Task: estimate the HISS result for an O vacancy with 2 N in place of 2 O beside it near the interface of monoclinic HfO2(001) on amorphous SiO2 (at a depth of 0.7 Å in monoclinic HfO2 from interface 1) (remark: one site in one model; a nearby site is lower; a lower state of another sort isn't counted; the same calculation in HSE06 missed its lab check).
Answer: thermodynamic transition level ε(+2/0) referenced to the valence band maximum of monoclinic HfO2 2.74 eV